When an O atom (bonded to 4 Zn; 2.98 Å from the defect) at an O vacancy with one H 2.4 Å away (charge -1; as H on metal; the missing O was bonded to 1 Ga and 3 Zn; the metals nearest to the vacant site are Zn at 1.6 Å, Ga at 1.8 Å, Zn at 2.0 Å, Zn at 2.5 Å and Zn at 3.5 Å) in amorphous Ga-Zn oxide (Ga:Zn = 1:2) is calculated with r2SCAN meta-GGA (remark: such values missed their lab check; a learned potential made the glass; metals trap two of the electrons, and in HSE06 such forms are almost never as stable as charge +1), the ¹⁷O QCC (C_Q) is -1.53 MHz and the quadrupole asymmetry parameter η is 0.59.
We ran LAK with a full core hole on r2SCAN geometries on an O atom (neighbours In at 2.06 Å (which has 4 O), In at 2.21 Å (6 O), In at 2.24 Å (5 O), In at 2.25 Å (6 O); 2.52 Å from the defect) at an O vacancy (charge +2; the missing O was bonded to 3 In and 1 Zn; nearest metals Zn at 2.2 Å, In at 2.4 Å, In at 2.5 Å, In at 2.6 Å and In at 3.0 Å) in amorphous In-Ga-Zn oxide (In:Ga:Zn = 5:1:3) (1 eV broadening, energy scale calibrated to ZnO's measured peak) (remark: not checked against measurements; a learned potential made the glass) and found that its σ_peak (O K-edge absorption, 1st of 4 peaks) is 0.92 Mb, its maximum cross-section σ_max of O K-edge absorption peak 2 of 4 is 0.88 Mb, its oxygen K-edge X-ray absorption cross section at peak 3 of 4 is 0.56 Mb and its O K-edge XAS peak cross-section (peak 4 of 4) is 0.46 Mb.
We ran ωB97M-V//ωB97X-D3(BJ) (ωB97X-V for some structures) on the protonolysis channel of the gas-phase WF₆ + CH₃C(O)OH reaction leading to W(CH₃C(O)O)F₅ + HF (remark: this method missed its lab check on activation energies) and found that its ΔH‡(298 K) relative to separated reactants on the singlet surface is 47.5 kJ/mol.
We ran HSE06 hybrid DFT on the C_Si–H complex near the interface between SiO₂ and the polar faces of 4H-SiC (3.8 Å deep in 4H-SiC, interface 2, C-face (0001̄) 4H-SiC/SiO₂) (remark: one site in one model; the passivant doesn't stay bonded at the defect) and found that its total spin moment in charge state 0 is 1 μ_B and its largest local magnetic moment by Hirshfeld analysis, on C, charge state 0 is 0.44 μ_B.
We ran r2SCAN meta-GGA on an O atom (bonded to 2 Ga and 1 Zn; 3.38 Å from the defect) at an O vacancy with one H 3.7 Å away (charge -1; as H on metal; the missing O was bonded to 1 Ga and 3 Zn; the metals nearest to the vacant site are Ga at 1.3 Å, Ga at 1.7 Å, Zn at 2.3 Å, Zn at 3.3 Å and Zn at 3.4 Å) in amorphous In-Ga-Zn oxide (In:Ga:Zn = 1:3:6) (remark: not checked against measurements; a learned potential made the glass; metals trap two of the electrons, and in HSE06 such forms are almost never as stable as charge +1; without the cell's charged background, about 0.2 eV higher per unit of positive charge; with the core hole its sign may differ) and found that its O 1s binding energy shift in the initial-state approximation, relative to the O mean in the pristine film is 0.40 eV and its O 1s BE shift (initial state only, same atom, defective minus pristine) is -0.14 eV.
We ran TASK on r2SCAN+rVV10 geometries on 2H-MoTe₂ (P63/mmc) with a substitutional O_Te density of 5.4×10²⁰ cm⁻³ (2.08% of the Te sublattice) (layered bulk, neutral dopants in a periodic supercell, undoped r2SCAN+rVV10 lattice parameters, without SOC) (remark: the same calculation in HSE06 missed its lab check; other states lie between the host-like edges) and found that its calculated doping-induced band gap change between the host-like band edges is -0.019 eV.
When the [Al(C₆H₁₅NO₃)(H₂O)₅]3+ cation in aqueous media (octahedral, singlet, ligand bound by 1 alcohol O, protonated at alcohol O ×2 and amine N; ligand, in any protonation state: triethanolamine) is calculated with ωB97M-V/SMD//B3LYP-D4 with no outer waters, the Wiberg bond index (WBI) of the Al–O(alcohol) bond to the ligand is 0.56, the minimum aluminum–water Wiberg bond index is 0.34 and the largest Wiberg index between aluminum and any aqua ligand is 0.39.
When a Pca2_1 HfO₂ (100) slab in vacuum (6 cation layers) (polar axis c, 1×2 cell, bare, doped with 1 N for O and 1 F for O per 51 Å² cell, dopants in the outermost cation layer) is calculated with LDA on r2SCAN+rVV10 geometries (remark: the same calculation in r2SCAN+rVV10 missed its lab check; the doped film is only metastable with the dopants in the middle), the segregation energy relative to the middle of the film (negative if favorable) is -0.954 eV per N.
We ran TASK on oxygen vacancy with incorporated nitrogen near the interface of amorphous SiO₂ on amorphous InGaZnO₄, model 2 (0.5 Å deep in a-InGaZnO₄, measured from interface 1) (remark: one site in one model; the glass itself may hold the carrier; the passivant doesn't stay bonded at the defect; includes a wider rearrangement of the stack; an unsure charge correction; the same calculation in HSE06 missed its lab check) and found that its (+5/+4) charge transition level above the VBM of amorphous InGaZnO₄ is 0.14 eV.
When an ordered monolayer of the phosphonic acid C4H11O3P (R-PO(OH)2 → RPO3H* + H*, R = butyl, H* on a surface anion) on bare (010) facet of the β polymorph of Ga₂O₃ (packing density 4.37 molecules/nm², 3 per supercell) is calculated with BEEF-vdW on rev-vdW-DF2 geometries (remark: not checked against measurements; the uncoated surface has a lower, rebuilt form; protons moved, so the layer isn't quite the equation's product), the grafting energy per molecule from the vapour onto the ungrafted surface (favourable when negative) is -2.93 eV.
We ran TASK on r2SCAN geometries on Nb_Mg-doped MgZnO₂ (Pmc21) at 6.25% site fraction, 1.3×10²¹ Nb/cm³ (chemically ordered alloy, periodic neutral impurities, r2SCAN lattice of the undoped host, spin-orbit coupling neglected) (remark: the same calculation in HSE06 missed its lab check) and found that its calculated doping-induced band gap change between the host-like band edges is -0.097 eV.
When polar o-Hf₀.₇₅Zr₀.₂₅O₂ with 6.25% of the cations replaced by Ba and 3.12% of the O sites left vacant as compensation (fully relaxed Hf₂₃Zr₇Ba₂O₆₂ supercell, one special quasi-random structure) is calculated with HSE06 hybrid DFT, the mean static relative permittivity at constant strain is 22.8, the static dielectric constant along the long a axis at fixed strain is 21.1, the static dielectric tensor component ε22 at constant strain is 22.6 and the κ along the polar axis c (static, fixed strain) is 24.6.
When the reaction Si-Si + NH3 → Si-NH2 + H-Si of one molecule with one Si-Si bond in Si-rich hydrogenated amorphous silicon nitride (a-SiN:H, 13 at.% H, Si₅₂N₅₆H₁₆ supercell) (reaction at one typical bond 2.34 Å long, with 3 N and 1 Si around the attacked silicon and 2 N and 2 Si around the outgoing one, whose remaining bonds lie 98°, 118° and 121° from the reacting bond) is calculated with PBE0-D3(BJ) on r2SCAN+rVV10 geometries (remark: the same calculation in r2SCAN+rVV10 missed its lab check on reaction energies; the glass is a bond-switching model; other bonds change too), the ΔEr with respect to the isolated gas molecule and the empty glass host (exothermic if < 0) is 0.88 eV.
When Ru-site Ge in amorphous Ru₃₇Ta₃₇N₂₆ (unweighted average over sites) is calculated with PBEsol on r2SCAN geometries (remark: not checked against measurements; a learned potential made the glass; only 2 sites gave a value), the substitutional energy with respect to bulk germanium and bulk ruthenium is -0.41 eV.
We ran r2SCAN meta-GGA on an O atom (neighbours In at 2.06 Å (which has 6 O), In at 2.11 Å (6 O), In at 2.20 Å (6 O), In at 2.27 Å (5 O)) in amorphous In-Ga oxide (In:Ga = 3:1) (defect-free, quenched sample 5) (remark: not checked against measurements; a learned potential made the glass) and found that its O 1s binding energy shift in the initial-state approximation, relative to the O mean in the pristine film is 0.25 eV.
We ran r2SCAN meta-GGA on crystalline ZnTe (F-43m) containing 6.25 As_Te impurities per hundred Te sites (1.1×10²¹ cm⁻³) (r2SCAN+rVV10 cell dimensions of the dopant-free crystal, periodic dopants in the neutral charge state, local point group -43m) (remark: not checked against measurements) and found that its average As nearest-neighbor distance is 2.408 Å, its displacement Δr of As relative to the host lattice site is 0.00 Å and its average distance from the original host atom to its nearest neighbors before substitution is 2.633 Å.
When an isolated B adatom on Al(111) is calculated with r2SCAN+rVV10 (remark: the adatom is metastable, as it's lower once it enters or rearranges the surface), the shortest interatomic distance to Al at the equilibrium adsorption site (lowest in energy) is 1.98 Å, the height h at the preferred adsorption site, above the top atom of the clean surface is 0.38 Å and the adatom local spin magnetic moment, magnitude, by Hirshfeld analysis at the energetically most favourable site is 0.00 μ_B.
When the reaction RuCp2* → Ru(Cp)* + (Cp)* on Al-terminated RuAl(100) precovered with 22.3 Ru per nm² (supercell area of 1.61 nm²) is calculated with r2SCAN+rVV10//rev-vdW-DF2 (remark: the same calculation in rev-vdW-DF2 missed its lab check on clean surfaces' barriers; may include the slab's own magnetism; the program warned about an electronic state; the search may have missed a lower arrangement of the layer; it binds differently on the clean surface; the clean surface's value is doubtful), the ΔΔE_TS (covered − clean, each vs. gas phase) is -7.12 eV.
We ran RPBE//rev-vdW-DF2 on *Ni(CO)₂ decomposition to *Ni(CO) + *CO over the Si-terminated (111) facet of NiSi₂ already covered by 15.6 Ni adatoms per nm² (supercell area of 1.15 nm²) and found that its Ea from the adsorbed reactant is 0.65 eV, its reverse activation energy relative to the separately adsorbed products is 0.62 eV and its ΔΔE_TS (covered − clean, each vs. gas phase) is -0.49 eV.
When the reaction O-H* + O-SnCl3* → (O)2SnCl2* + HCl (later ligand exchange; following O-H* + SnCl4 → O-SnCl3* + HCl; the grafted Sn is bonded to one O and one OH of the surface) on hydroxylated rutile SnO2(110), with 4.7 terminal OH and 4.7 bridging OH per nm² (1.29 nm² cell) is calculated with RPBE//r2SCAN+rVV10 (remark: r2SCAN+rVV10 missed its lab check on barriers; sensitive to the slab's thickness), the activation energy Ea is 0.95 eV, the backward barrier from the adsorbed products is 0.21 eV and the Ea,overall incl. desorption (largest energy increase from any state to a later one) is 0.95 eV.
When a Si dangling bond (backed by two O and one Si) with added Cl near the interface of SiO2 on Si(001) (model 2) (0.9 Å deep in a-SiO₂, measured from interface 1) is calculated with HISS (remark: one site in one model; the defect moves or rebonds away from this site; the site was built around H, so may be tight; a lower structure may be missing; not checked against measurements), the E(products) − E(reactants) for passivation by atom exchange with molecular Cl₂, with εF at silicon midgap is -1.87 eV and the HCl passivation energy E_pass with 1/2 H₂ evolved (EF = Ev + Eg/2 of Si, exothermic if negative) is -0.85 eV.
We ran HSE06-D3(BJ)//r2SCAN+rVV10 on the etch step *Zn + *OH + HF(g) → *Zn-F + H2O(g) (HF turning OH into H2O) on hydroxylated wurtzite ZnO(10-10), with 3.0 terminal OH, 3.0 bridging OH and 3.0 H2O per nm² (cell area 1.34 nm²) and found that its calculated electronic gap of the starting thin slab model, counting surface states is 3.11 eV, its energy of the highest occupied state of the initial slab, referenced to vacuum is -6.80 eV, its LUMO level of the slab before the etch step (E_vac = 0) is -3.69 eV, its calculated band gap of the thin slab at the transition state, including surface states is 3.11 eV, its calculated thin-slab band gap including surface states after the reaction step and removal of any gaseous product is 3.11 eV and its position of the slab's highest occupied electronic level after the step and loss of any gaseous product (vacuum level set to zero) is -7.08 eV.
We ran B3LYP-D4/C-PCM with no outer waters on aqueous [Al(C10H13N2O8)(H2O)] (octahedral, singlet, ligand bound by 2 amine N and 3 carboxyl O, protonated at carboxyl O; ligand, in any protonation state: ethylenediaminetetraacetate) and found that its length of the O–H bond to the most positive H atom is 0.972 Å, its zero-point energy correction is 734.6 kJ/mol and its coordination number of Al is 6.
We ran PBEsol ΔSCF on r2SCAN+rVV10 geometries on an O atom (in C2H6ClO3Si; bonded to 2 O) of the adsorbed product of the step O-SiMe2Cl* + O3 → O-SiMeCl(OOOMe)* (earlier: SiMe2Cl2 binds at O-H and loses Cl as HCl) on silanol-terminated SiO₂ (α-cristobalite, (101) face) with 4.9 single ≡Si–OH sites per nm² (adsorbate coverage of 0.61 per nm²) (remark: its lab check passed, but had no case like this; the product may have lower forms; less sure, as electrons probably drifted into a level that the hole pulls down) and found that its O 1s BE (vs. E_vac of the adsorbate-free surface, one-point calibration to experiment) is 540.92 eV and its ΔEB(O 1s) relative to the substrate line is 2.98 eV.